First-principles data

compound; space group; case; functional; remark; result
monoclinic IGZO; P2/m; In interstitial, Ga and Zn ordered in rows, charge +3, on the In site with 6 O at 2.17 to 2.23 Å, atom: In with 5 O at 2.03 to 2.20 Å and 1 Zn at 2.90 Å, part of the defect; HSE06 ΔSCF on r2SCAN geometries; such values missed their lab check, which had only other elements; In 3d BE shift referenced to the mean over In sites in the pristine host 1.32 eV
Si–H oxidation in Si(GeH₃)(SiH₃)₂–H (SiGe model cluster) by HO₂⁻(aq); -; alternative to the lowest reaction path found, via single-step oxidation, 3 extra explicit waters, c(etchant) = 1 mol/L; ωB97M-V/C-PCM//B3LYP-D4; "this method missed its lab check; probably too high, as this functional overestimates saddles with a long O-O bond"; ΔG‡ at 25 °C (maximum rise in G from the reactants or any prior minimum) 96.2 kJ mol⁻¹
the gas-phase reaction cyclo[C(CH3)(SiH3)CHCHCHCH] → MeCp + SiH3; -; -; PBE0-D3(BJ); -; "298 K enthalpy of reaction 262.5 kJ mol⁻¹; molar reaction entropy at 298 K, 1 bar 182 J/(mol K)"
a-InGaZnO (In:Ga:Zn = 1:1:4); -; O atom (neighbours Ga at 1.83 Å (which has 4 O), Zn at 1.92 Å (4 O), Zn at 1.98 Å (4 O)), sample 2, generated by quenching, no defect introduced; DFT (r2SCAN); "not checked against measurements; a learned potential made the glass"; O 1s binding energy shift in the initial-state approximation, relative to the O mean in the pristine film -0.12 eV
silicon-I; -; Cu–Zn complex (Cuᵢ–Zn_Si), lowest formation energy configuration for each q; hybrid DFT (HSE06); the spin is unsure; "(+1/0) charge transition level above the VBM at -1.5% hydrostatic volume change 0.060 eV; (+1/0) charge transition level above the VBM at +1.5% hydrostatic volume change 0.074 eV; ε(+1/0) − E_VBM for the lowest-energy orientation under [110] uniaxial stress at +1% strain 0.039 eV"
gas-phase dissociative ionization e⁻ + HfCl3(NMe2) → HfCl2(NMe2) + Cl⁺ + 2 e⁻; -; -; CCSD(T)//ωB97X-D3(BJ); not checked against measurements; minimum energy thermochemically required for the reaction at 0 K 18.17 eV
HfO₂ with the monoclinic P21/c structure, Gd acceptors on 12.5% of the cation sublattice, O-site vacancies (3.12%) providing charge compensation; -; εxx = εyy = 0% referred to the polar phase's (001) plane, this phase's own lowest-energy orientation, one SQS realization, Hf₂₈Gd₄O₆₂; DFT (LDA); not checked against measurements; "shortest pseudocubic lattice parameter 5.024 Å; bpc (apc ≤ bpc ≤ cpc) 5.198 Å; maximum pseudocubic lattice parameter 5.257 Å"
Al(N(CH₃)₂)Cp* → Al(N(CH₃)₂)* + Cp* on Al/Sc-terminated Al₃Sc(111) (* = adsorbed); -; -; harmonic transition-state theory on optB88-vdW//rev-vdW-DF2; the same calculation in rev-vdW-DF2 missed its lab check on barriers; "log10 of the rate constant of the forward reaction in s⁻¹ at 200 °C 7.8; log10 of the rate constant of the forward reaction in s⁻¹ at 300 °C 8.7; log10 of the rate constant of the forward reaction in s⁻¹ at 400 °C 9.3; base-10 logarithm of the per-site reverse rate constant in s⁻¹ at 300 °C and unit coverages 4.8"